DFT results

a-HfO₂-coated WS₂ monolayer, O vacancy (charge +2; 3.2 Å into the amorphous HfO2 from the interface; nearest its centre are Hf at 2.1 Å, Hf at 2.2 Å and O at 2.2 Å) in a stack / PBEsol on HSE06+D3(BJ) geometries (remark: atoms' shifts narrowly missed their lab check; one small model of the interface) / defect-induced chemical shift of the oxygen 1s binding energy (initial state, one atom, higher-valued of 2 environments at 3.3 Å from the defect centre): 0.42 eV / defect-induced initial-state O 1s core-level shift for one atom 3.4 Å from the defect center: 0.42 eV / defect-induced initial-state Hf 4f core-level shift for one atom 3.5 Å from the defect center: 0.39 eV / defect-induced initial-state O 1s core-level shift for one atom 3.6 Å from the defect center: 0.25 eV
bilayer of a-Al₂O₃ on top of a-SiO₂, O vacancy (charge 0; 4.8 Å into the amorphous SiO2 from the interface; nearest its centre are Si at 1.2 Å, Si at 1.4 Å and O at 2.1 Å) in a stack / PBEsol on HSE06 geometries (remark: atoms' shifts narrowly missed their lab check; one small model of the interface) / mean initial-state O 1s core-level shift (CLS) in binding energy due to the defect for 2 atoms at 3.9 Å from its centre: -0.03 eV / defect-induced initial-state O 1s core-level shift for one atom 4.0 Å from the defect center: -0.08 eV
SiO2 on Si0.5Ge0.5(001) strained to Si, Si dangling bond (backed by three O) (charge 0; spin moment 1 μB; 3.2 Å into the amorphous SiO2 from the interface; nearest its centre are Si at 0.0 Å, O at 1.6 Å and O at 1.6 Å) in a stack / PBEsol on HSE06 geometries (remark: atoms' shifts narrowly missed their lab check; one small model of the interface; the alloy is an ordered stand-in) / defect-induced chemical shift of the oxygen 1s binding energy (initial state, one atom, higher-valued of 2 environments at 3.6 Å from the defect centre): 0.06 eV / defect-induced initial-state O 1s core-level shift for one atom 3.7 Å from the defect center: 0.04 eV / defect-induced initial-state Si 2p core-level shift for one atom 3.7 Å from the defect center: 0.03 eV / defect-induced initial-state O 1s core-level shift for one atom 3.8 Å from the defect center: 0.01 eV / mean initial-state O 1s core-level shift (CLS) in binding energy due to the defect for 3 atoms at 3.9 Å from its centre: 0.01 eV
amorphous Al2O3 on amorphous InGaZnO4, interstitial O (charge 0; 5.3 Å into the amorphous InGaZnO4 from the interface; nearest its centre are O at 0.0 Å, O at 1.4 Å and Ga at 1.9 Å) in a stack / PBEsol on HSE06 geometries (remark: atoms' shifts narrowly missed their lab check; one small model of the interface; includes a wider rearrangement of the stack) / defect-induced chemical shift of the oxygen 1s binding energy (initial state, one atom, higher-valued of 2 environments at 3.2 Å from the defect centre): 0.14 eV / defect-induced initial-state O 1s core-level shift for one atom 3.3 Å from the defect center: -0.18 eV / defect-induced initial-state Ga 2p core-level shift for one atom 3.4 Å from the defect center: -0.01 eV / defect-induced initial-state In 3d core-level shift for one atom 3.5 Å from the defect center: -0.24 eV
bilayer of a-HfO₂ on top of a-Al₂O₃, interstitial H (charge -1; 4.7 Å into the amorphous Al2O3 from the interface; nearest its centre are H at 0.0 Å, Al at 1.8 Å and Al at 1.8 Å) in a stack / PBEsol on HSE06 geometries (remark: atoms' shifts narrowly missed their lab check; one small model of the interface) / defect-induced ΔEB(O 1s) (initial state, one atom 2.5 Å from the defect center, lower of 2 distinct values there): -0.18 eV / defect-induced chemical shift of the oxygen 1s binding energy (initial state, one atom, higher-valued of 2 environments at 2.5 Å from the defect centre): 0.13 eV / defect-induced ΔEB(O 1s) (initial state, one atom 2.7 Å from the defect center, lower of 2 distinct values there): -0.26 eV / defect-induced chemical shift of the oxygen 1s binding energy (initial state, one atom, higher-valued of 2 environments at 2.7 Å from the defect centre): -0.08 eV / mean initial-state Al 2p core-level shift (CLS) in binding energy due to the defect for 2 atoms at 2.7 Å from its centre: -0.06 eV / defect-induced initial-state Al 2p core-level shift for one atom 2.9 Å from the defect center: -0.12 eV
bilayer of a-HfO₂ on top of a-In₃GaZn₂O₈, O vacancy with added 2 H (charge +4; 0.7 Å into the amorphous HfO2 from the interface; nearest its centre are O at 0.4 Å, H at 0.7 Å and Zn at 2.0 Å) in a stack / PBEsol on HSE06 geometries (remark: atoms' shifts narrowly missed their lab check; one small model of the interface; includes a wider rearrangement of the stack; the passivant doesn't stay bonded at the defect) / defect-induced initial-state O 1s core-level shift for one atom 0.4 Å from the defect center: 1.86 eV / defect-induced initial-state Zn 2p core-level shift for one atom 2.0 Å from the defect center: 0.32 eV / defect-induced initial-state Hf 4f core-level shift for one atom 2.2 Å from the defect center: 0.52 eV / defect-induced initial-state Hf 4f core-level shift for one atom 2.4 Å from the defect center: 0.57 eV / defect-induced initial-state O 1s core-level shift for one atom 2.5 Å from the defect center: 0.32 eV / defect-induced initial-state O 1s core-level shift for one atom 2.6 Å from the defect center: 0.41 eV
bilayer of a-HfO₂ on top of a-InGa₃Zn₂O₈, O vacancy with 2 N in place of 2 O beside it (charge +6; 0.5 Å into the amorphous InGa3Zn2O8 from the interface; nearest its centre are N at 0.6 Å, N at 0.8 Å and O at 1.6 Å) in a stack / PBEsol on HSE06 geometries (remark: atoms' shifts narrowly missed their lab check; one small model of the interface; includes a wider rearrangement of the stack; an unsure alignment; atoms move off their sites; the defect has rebonded away from its first site) / defect-induced chemical shift of the oxygen 1s binding energy (initial state, one atom, higher-valued of 2 environments at 3.6 Å from the defect centre): 1.80 eV / defect-induced initial-state In 3d core-level shift for one atom 3.7 Å from the defect center: 0.78 eV / defect-induced initial-state O 1s core-level shift for one atom 3.9 Å from the defect center: 1.08 eV / defect-induced initial-state Hf 4f core-level shift for one atom 3.9 Å from the defect center: -0.10 eV / defect-induced initial-state O 1s core-level shift for one atom 4.2 Å from the defect center: 0.30 eV / defect-induced initial-state Zn 2p core-level shift for one atom 4.5 Å from the defect center: 0.90 eV
Mo(110)/m-HfO₂(010)/Mo(110) stack with 5.6 extra O atoms per nm², interstitial H (4.1 Å into the monoclinic HfO2(010) from the electrode's outer plane; nearest its centre are H at 0.0 Å, Hf at 2.1 Å and Hf at 2.2 Å) in a stack / PBEsol on r2SCAN geometries (remark: atoms' shifts narrowly missed their lab check; one small model of the interface; includes a wider rearrangement of the stack; atoms move off their sites) / defect-induced initial-state O 1s core-level shift for one atom 2.6 Å from the defect center: -0.11 eV / defect-induced ΔEB(O 1s) (initial state, one atom 2.7 Å from the defect center, lower of 2 distinct values there): -0.20 eV / defect-induced chemical shift of the oxygen 1s binding energy (initial state, one atom, higher-valued of 2 environments at 2.7 Å from the defect centre): 0.01 eV / defect-induced initial-state O 1s core-level shift for one atom 2.8 Å from the defect center: 0.10 eV / defect-induced initial-state O 1s core-level shift for one atom 2.9 Å from the defect center: 0.00 eV / defect-induced initial-state Hf 4f core-level shift for one atom 3.4 Å from the defect center: -0.04 eV